Computed values

3C-SiC (F-43m), P on Si's site next to a vacancy of C
functional: DFT (r2SCAN)
lowest energy found relative to the nearest pair (charge +1, 3.61 Å apart): 0.83 eV

diamond cubic Si (Fd-3m), In on Si's site next to S on Si's site
functional: DFT (r2SCAN)
lowest energy found relative to the nearest pair (charge +1, 3.85 Å apart): 1.09 eV
lowest energy found relative to the nearest pair (charge +1, 4.52 Å apart): 1.23 eV
lowest energy found relative to the nearest pair (charge +1, 5.45 Å apart): 1.30 eV

m-ZrO$_2$, Sr atom occupying a Zr lattice site adjacent to a Ti atom occupying a Zr lattice site (Sr$_\text{Zr}$–Ti$_\text{Zr}$)
functional: DFT (r2SCAN)
lowest energy found relative to the nearest pair (charge -2, 4.56 Å apart): 0.41 eV

wurtzite ZnO, Cu atom occupying a Zn lattice site adjacent to a F atom occupying an O lattice site (Cu$_\text{Zn}$–F$_\text{O}$)
functional: DFT (r2SCAN)
lowest energy found relative to the nearest pair (charge 0, 3.23 Å apart): 0.56 eV
lowest energy found relative to the nearest pair (charge 0, 3.79 Å apart): 0.57 eV
lowest energy found relative to the nearest pair (charge 0, 4.57 Å apart): 0.57 eV

monoclinic HfO$_2$, La atom occupying a Hf lattice site adjacent to a La atom occupying a Hf lattice site (La$_\text{Hf}$–La$_\text{Hf}$)
functional: DFT (r2SCAN)
lowest energy found relative to the nearest pair (charge -2, 4.54 Å apart): 0.03 eV

rutile GeO$_2$ (P4$_2$/mnm, no. 136), Ga atom occupying a Ge lattice site adjacent to a Si atom occupying a Ge lattice site (Ga$_\text{Ge}$–Si$_\text{Ge}$)
functional: DFT (r2SCAN)
lowest energy found relative to the nearest pair (charge -1, 4.41 Å apart): 0.04 eV

wurtzite GaN (P6$_3$mc, no. 186), Cd atom occupying a Ga lattice site adjacent to a F atom occupying a N lattice site (Cd$_\text{Ga}$–F$_\text{N}$)
functional: DFT (r2SCAN)
lowest energy found relative to the nearest pair (charge +1, 3.23 Å apart): 0.69 eV
lowest energy found relative to the nearest pair (charge +1, 3.73 Å apart): 0.86 eV
lowest energy found relative to the nearest pair (charge +1, 3.74 Å apart): 0.89 eV
lowest energy found relative to the nearest pair (charge +1, 4.54 Å apart): 0.85 eV

monoclinic InGaZnO$_4$ (P2/m, no. 10), F atom occupying an O lattice site adjacent to a Sn atom occupying a Ga lattice site (F$_\text{O}$–Sn$_\text{Ga}$), long-range-ordered alloy
functional: DFT (r2SCAN)
lowest energy found relative to the nearest pair (charge +2, 3.79 Å apart): -0.41 eV
lowest energy found relative to the nearest pair (charge +2, 3.92 Å apart): -0.43 eV
lowest energy found relative to the nearest pair (charge +2, 3.94 Å apart): -0.45 eV

zinc-blende GaAs (F$\bar{4}$3m, no. 216), Se atom occupying an As lattice site adjacent to a Si atom occupying a Ga lattice site (Se$_\text{As}$–Si$_\text{Ga}$)
functional: DFT (r2SCAN)
lowest energy found relative to the nearest pair (charge +2, 4.7 Å apart): -0.34 eV

diamond-cubic Ge (Fd$\bar{3}$m, no. 227), Bi at a substitutional site adjacent to Bi at a substitutional site (Bi$_\text{Ge}$–Bi$_\text{Ge}$)
functional: DFT (r2SCAN)
lowest energy found relative to the nearest pair (charge +2, 4.01 Å apart): -0.09 eV
lowest energy found relative to the nearest pair (charge +2, 4.71 Å apart): -0.15 eV
lowest energy found relative to the nearest pair (charge +2, 5.68 Å apart): -0.17 eV

beta-Ga$_2$O$_3$ (C2/m, no. 12), C atom occupying an O lattice site adjacent to a Ge atom occupying a Ga lattice site (C$_\text{O}$–Ge$_\text{Ga}$)
functional: DFT (r2SCAN)
lowest energy found relative to the nearest pair (charge -1, 3.4 Å apart): 0.88 eV
lowest energy found relative to the nearest pair (charge -1, 3.57 Å apart): 0.98 eV
lowest energy found relative to the nearest pair (charge -1, 4.23 Å apart): 0.89 eV
lowest energy found relative to the nearest pair (charge -1, 4.34 Å apart): 0.85 eV
lowest energy found relative to the nearest pair (charge -1, 4.41 Å apart): 1.03 eV

tetragonal rutile SnO$_2$, Nb atom occupying a Sn lattice site adjacent to a Zn atom occupying a Sn lattice site (Nb$_\text{Sn}$–Zn$_\text{Sn}$)
functional: DFT (r2SCAN)
lowest energy found relative to the nearest pair (charge -1, 4.76 Å apart): 0.83 eV

wurtzite AlN (P6$_3$mc, no. 186), O atom occupying a N lattice site adjacent to a Sc atom occupying an Al lattice site (O$_\text{N}$–Sc$_\text{Al}$)
functional: DFT (r2SCAN)
lowest energy found relative to the nearest pair (charge +1, 3.08 Å apart): 0.49 eV
lowest energy found relative to the nearest pair (charge +1, 3.64 Å apart): 0.35 eV
lowest energy found relative to the nearest pair (charge +1, 4.37 Å apart): 0.33 eV

cubic Sc$_2$O$_3$ (Ia$\bar{3}$, no. 206), oxygen–scandium divacancy (Vac$_\text{O}$–Vac$_\text{Sc}$)
functional: DFT (r2SCAN)
lowest energy found relative to the nearest pair (charge -1, 4.65 Å apart): 1.32 eV
lowest energy found relative to the nearest pair (charge -1, 4.8 Å apart): 0.98 eV

molybdenite (MoS$_2$) (P6$_3$/mmc, no. 194), Re atom occupying a Mo lattice site adjacent to a Se atom occupying a S lattice site (Re$_\text{Mo}$–Se$_\text{S}$)
functional: DFT (r2SCAN)
lowest energy found relative to the nearest pair (charge +1, 3.98 Å apart): 0.01 eV
lowest energy found relative to the nearest pair (charge +1, 4.61 Å apart): 0.05 eV
lowest energy found relative to the nearest pair (charge +1, 5.08 Å apart): 0.01 eV